Calculated properties

Formula & Space group & System & Method & Remark & Result & measured \\
\hline
ordered Ta$_{0.5}$Nb$_{0.5}$P & Imm2 & (100) biaxial strain, ε = +2% & PBEsol & - & lowest optical phonon at the zone centre (negative if imaginary) 155.9 cm⁻¹ & - \\
In$_2$TeO & Ima2 & - & MACE-MPA-0 (machine-learned potential) & doubtful: it relaxed to a cell whose proportions differ from the given one's by over 8% & lowest optical phonon at the zone centre (negative if imaginary) -68.36 cm⁻¹ & - \\
alpha-LiBi & - & - & PBE & - & lowest optical phonon at the zone centre (negative if imaginary) 180.9 cm⁻¹ & - \\
zirconium diselenide & P-3m1 & under uniaxial strain of -1.5% in the [11-20] direction & PBE+D3(BJ) & - & lowest optical phonon at the zone centre (negative if imaginary) 101.1 cm⁻¹ & - \\
Nb2CN & R-3m & +0.8% uniaxial strain along [0001] & PBE & - & lowest optical phonon at the zone centre (negative if imaginary) 159.3 cm⁻¹ & - \\
ordered Mg$_{0.5}$Zn$_{0.5}$O & P3m1 & +3% [1-100]/[11-20] shear strain & PBE & - & lowest optical phonon at the zone centre (negative if imaginary) 126.8 cm⁻¹ & - \\
aluminum arsenide & - & under uniaxial strain of +3% in the [001] direction & PBE & - & lowest optical phonon at the zone centre (negative if imaginary) 340.4 cm⁻¹; mean electronic relative permittivity 9.719 & unstrained AlAs (zincblende, F-43m): electronic permittivity 8.16 \\
NaYbSe$_2$ & R-3m & under uniaxial strain of -1% in the [1-100] direction & PBE & - & lowest optical phonon at the zone centre (negative if imaginary) 102.4 cm⁻¹ & - \\
Li$_2$ThN$_2$ & P-3 & - & PBEsol & - & lowest optical phonon at the zone centre (negative if imaginary) 22.34 cm⁻¹; mean electronic relative permittivity 7.132; long-wavelength refractive index (mean over directions) 2.671; birefringence (extraordinary less ordinary index) -0.399 & - \\
CSi$_3$ & P3m1 & - & PBE & - & lowest optical phonon at the zone centre (negative if imaginary) 134.1 cm⁻¹ & - \\
Sr$_2$MgWSe$_6$ & I4/m & - & PET-OMAD-S (machine-learned potential) & - & lowest optical phonon at the zone centre (negative if imaginary) -79.81 cm⁻¹ & - \\
ordered Sn$_{0.25}$Si$_{0.75}$ & P-4m2 & (110) biaxial strain, ε = +1% & SevenNet-0 (machine-learned potential) & - & lowest optical phonon at the zone centre (negative if imaginary) 125.0 cm⁻¹ & - \\
ordered In$_{0.25}$Ga$_{0.75}$Se$_{0.75}$S$_{0.25}$ & P3m1 & external pressure of 4 GPa & PET-OMat-S+D3(BJ) (machine-learned potential) & - & lowest optical phonon at the zone centre (negative if imaginary) 27.21 cm⁻¹ & - \\
fluorite-type nickel disilicide & - & under uniaxial strain of +2% in the [111] direction & GFN1-xTB (tight binding) & - & lowest optical phonon at the zone centre (negative if imaginary) 160.6 cm⁻¹ & - \\
TiWAl$_6$ & P4/mmm & - & r²SCAN & - & lowest optical phonon at the zone centre (negative if imaginary) 136.9 cm⁻¹ & - \\
LaYAl$_2$O$_6$ & I-42m & - & SevenNet-0 (machine-learned potential) & - & lowest optical phonon at the zone centre (negative if imaginary) -117.2 cm⁻¹ & - \\
InSnTe$_2$ & P4/mmm & (001) biaxial strain, ε = +1% & PBEsol & - & lowest optical phonon at the zone centre (negative if imaginary) 29.29 cm⁻¹ & - \\
PdTe2 & P-3m1 & at 1.5 GPa & MACE-MPA-0 (machine-learned potential) & - & lowest optical phonon at the zone centre (negative if imaginary) 67.51 cm⁻¹ & - \\
cubic potassium hexachlorotellurate & - & - & PBEsol & - & lowest optical phonon at the zone centre (negative if imaginary) -49.09 cm⁻¹ & - \\
ordered Cs$_{0.5}$Rb$_{0.5}$Cl & P-3m1 & +3% equibiaxial strain in (0001), other strain components zero & PBEsol & - & lowest optical phonon at the zone centre (negative if imaginary) 38.47 cm⁻¹; mean electronic relative permittivity 2.391 & - \\
ordered W$_{0.5}$Mo$_{0.5}$S$_2$ & P-6m2 & (0001) biaxial strain, ε = -1% & LDA & - & lowest optical phonon at the zone centre (negative if imaginary) 35.21 cm⁻¹ & - \\
Al$_3$Ti$_2$ & R-3m & - & SevenNet-l3i5 (machine-learned potential) & - & lowest optical phonon at the zone centre (negative if imaginary) 49.95 cm⁻¹ & - \\
NbW₂GeSi₅ & Cm & - & MACE-MPA-0 (machine-learned potential) & - & lowest optical phonon at the zone centre (negative if imaginary) 114.4 cm⁻¹ & - \\
lithium hexafluoroarsenate & R-3 & - & PBEsol & - & lowest optical phonon at the zone centre (negative if imaginary) 90.30 cm⁻¹; mean electronic relative permittivity 2.059; long-wavelength refractive index (mean over directions) 1.435; birefringence (extraordinary less ordinary index) 0.002 & - \\